{"compound": "SnSi2O6", "space_group": "C222", "system": "-1.5% biaxial strain in the (100) plane", "method": "PW91", "remark": "doubtful", "hole conductivity effective mass (directional harmonic mean) [m_e]": 2.931}
{"compound": "orthorhombic HfO8Si2Zr", "space_group": "No. 21", "method": "r²SCAN", "remark": "doubtful", "hole conductivity effective mass (directional harmonic mean) [m_e]": 4.153}
{"compound": "La2LuAlO6", "space_group": "R-3", "method": "GGA-PBEsol", "remark": "doubtful", "hole conductivity effective mass (directional harmonic mean) [m_e]": 1.219}
{"compound": "NaMgLaMoO6", "space_group": "F-43m", "method": "GGA-PBE", "remark": "doubtful", "hole conductivity effective mass (directional harmonic mean) [m_e]": 1.546}